DFT results

ThTi2O6 (space group P-31m) | HSE | static k value: 41.3